First-principles data

We ran r²SCAN and r²SCAN+rVV10 on Ag1 C4 N3 (space group #46) and found that its highest polar longitudinal frequency is 2299 cm-1.
We ran DFT-r2SCAN on AlSnO(BO3) (space group Pnma) (at 300 K) and found that its lattice thermal conductivity is 7.6 W/(m K), its isotopically pure lattice thermal conductivity is 7.7 W/(m K), its lattice thermal conductivity in 100 nm grains is 4.5 W/(m K), its lattice thermal diffusivity is 3.2 mm²/s, its isochoric heat capacity is 2.34 MJ/(m³ K) and its heat capacity weighted anharmonic linewidth percent of frequency is 1.3.
We ran DFT-r2SCAN on Sr3LaNb3O12 (space group R3) (remark: signs depend on the cell's orientation) and found that its Pockels coefficient (r11) is -4.99 pm/V, its Pockels coefficient (r33) is 3.27 pm/V, its Pockels coefficient (r51) is 3.18 pm/V, its Pockels coefficient (r22) is 1.40 pm/V, its Pockels coefficient (r13) is 1.25 pm/V and its Pockels coefficient (r41) is -1.14 pm/V.
We ran r²SCAN+rVV10 on Hg2 I1 K1 O2 (space group #180) and found that its rms displacement along one axis at 298 K (K) is 0.180 Å, its rms displacement along one axis at 298 K (Hg) is 0.152 Å, its rms displacement along one axis at 298 K (O) is 0.165 Å and its rms displacement along one axis at 298 K (I) is 0.162 Å.
When Cr3 In1 Mn2 Se8 (space group #166) is calculated with DFT-r2SCAN, the isochoric specific heat at 298 K is 0.325 J/(g K).
When TiNiIrZn (space group I-4m2) is calculated with PBEsol with spin–orbit coupling, the plasma energy is 4.5 eV, the root mean square Fermi speed is 0.52 ×10⁶ m/s, the coupling weighted logarithmic mean phonon energy is 18 meV, the coupling weighted root mean square phonon energy is 22 meV, the lambda times mean square phonon energy is 110 meV² and the phonon energy below which half of lambda lies is 19 meV.
When SrCaTi2Ge2O10 (space group P21) is calculated with DFT-r2SCAN, the elastic constant (C11) is 191 GPa, the elastic constant (C12) is 72.9 GPa, the elastic constant (C13) is 62.8 GPa, the elastic constant (C22) is 271 GPa, the elastic constant (C23) is 77.0 GPa and the elastic constant (C33) is 205 GPa.
When mobile electrons in Al2 Ba1 Se2 Te2 (space group #66) is calculated with r²SCAN with spin–orbit coupling, the Seebeck coefficient at 300 K (doping 1e+18 per cm³) is -389 μV/K, the Seebeck coefficient at 300 K (doping 1e+19 per cm³) is -200 μV/K, the Seebeck coefficient at 300 K (doping 1e+20 per cm³) is -63 μV/K and the Seebeck coefficient at 300 K (doping 1e+21 per cm³) is -41 μV/K.